Simulation summary

tetragonal LaRuGe (lanthanum ruthenium germanide) [P4/nmm], r2SCAN-optimized geometry / r²SCAN + Boltzmann transport with a constant mean free path (remark: not checked against measurements) / orbital magnetoresistance with the field perpendicular to the current (three-axis average, field × mean free path = 100 T nm): 0.88 % / orbital magnetoresistance with the field perpendicular to the current (three-axis average, field × mean free path = 1000 T nm): 27 % / orbital magnetoresistance with field parallel to current (average of three axes, B times mean free path = 100 T nm): 0.71 % / orbital magnetoresistance with field parallel to current (average of three axes, B times mean free path = 1000 T nm): 15 %
amorphous indium-zinc oxide (1:5 In:Zn), O atom (bonded to 4 Zn at 1.96 to 2.06 Å), defect-free quenched configuration #2 / DFT-r2SCAN (remark: such values missed their lab check; a learned potential made the glass) / electric quadrupole coupling constant C_Q of the O-17 nucleus: 2.88 MHz / electric-field-gradient (EFG) asymmetry η: 0.56
an extra Mg atom in silicon-rich hydrogenated amorphous silicon nitride (SiN:H) with 13% H, mean over cells' lowest sites / HSE06 on r²SCAN geometries (remark: not checked against measurements; the glass is a bond-switching model) / transition level (2+/0) above Ev: 1.30 eV
m-O2Zr, complex of an O-site vacancy and a Zr-site vacancy (V_O–V_Zr), charge -3, spin 1/2, on the O site with 3 Zr at a mean 2.09 Å, about C1 symmetry, nucleus: Zr with 6 O at 2.04 to 2.26 Å, with the most spin / r²SCAN on HSE06 geometries (remark: not checked against measurements) / quadrupole interaction constant eQV_zz/h for zirconium-91: -50.3 MHz
methylated a-SiO2 (SiOCH model) with 2.8 Si-CH3 and 1.4 OH per nm², reaction OH* + CF3COOH → O2CCF3* + H2O, in-plane cell area 1.45 nm² / r²SCAN+rVV10 (remark: one patch of a glass that a learned potential made; the slab may have a lower form) / newly formed Si-O bond length in the product: 1.68 Å
cyclo[CH(SiH3)CHCHCHCH]* → cyclo[CH(SiH2)CHCHCHCH]* + H* on Ru/Si-terminated CsCl-type RuSi(110) / RPBE//rev-vdW-DF2 (remark: it probably has a faster way to split) / energy barrier for the surface reaction from the adsorbed initial state: 0.30 eV / transition-state energy relative to the gas-phase reactant: -0.44 eV
amorphous WO3 surface bearing 4.1 OH groups per square nanometer, a model of the native oxide on W metal, reaction O-H* + Ru(EtCp)2 → O-Ru(EtCp)* + EtCpH (Ru(EtCp)2 = bis(ethylcyclopentadienyl)ruthenium) at a full inhibitor layer of trimethoxy(propyl)silane (bound by Si(nPr)(OMe)3 + H* → SiC5H13O2* + CH4O; 2.0 per nm²), in-plane cell area 1.46 nm² / rev-vdW-DF2//r²SCAN+rVV10 (remark: not checked against measurements; a surface atom is drawn up, over an unknown barrier; one patch of a glass that a learned potential made) / reaction energy from the separated reactants to the adsorbed products: 2.38 eV / reaction energy to the fully separated products, referenced to the separated reactants: 2.32 eV
reaction MoCp(CO)* → Mo(CO)* + (Cp)* on Mo(110) / harmonic transition-state theory on optB88-vdW//rev-vdW-DF2 (remark: the same calculation in rev-vdW-DF2 missed its lab check on barriers; close to its periodic image, so may depend on the cell's size) / log10 k_fwd (s⁻¹) at 200 °C: 2.4 / log10 k_fwd (s⁻¹) at 300 °C: 4.2 / log10 k_fwd (s⁻¹) at 400 °C: 5.5
bare GaN(10-10) surface, reaction Mg (adatom) + Ga (top layer) → Mg (top layer) + Ga (adatom) (incorporation of an adatom), in-plane supercell area 1.32 nm² / r²SCAN+rVV10 (remark: not checked against measurements) / incorporation energy (negative if favorable): -0.97 eV
3C-SiC (F-43m) with In on 3.12% of the Si sites (1.5×10²¹ cm⁻³), periodic array of neutral dopants, at the undoped r2SCAN lattice, no spin-orbit coupling / LAK on r²SCAN geometries (remark: not checked against measurements; its carriers are neither clearly free nor bound) / total moment μ_tot per dopant: 0.88 Bohr magnetons / atom-resolved magnetic moment M(In): 0.07 Bohr magnetons / local magnetic moment on the neighbors of In: 0.24 Bohr magnetons
amorphous In-Ga-Zn oxide (In:Ga:Zn = 3:1:1), O atom (bonded to 2 In and 2 Zn at 2.00 to 2.30 Å), defect-free, quenched sample 2 / r²SCAN with semicore states (remark: such values missed their lab check; a learned potential made the glass; the sign means little, as η is near 1) / electric quadrupole coupling constant C_Q of the O-17 nucleus: 2.01 MHz
rutile TiO2 with 4 Al for Ti and 2 O vacancies in 8 formula units, lowest arrangement found, stress-free / HSE06 on r²SCAN+rVV10 geometries (remark: not checked against measurements; the rutile cell is probably only metastable) / energy relative to 0.5 rutile TiO2 + 0.25 corundum Al2O3: 350.6 meV per formula unit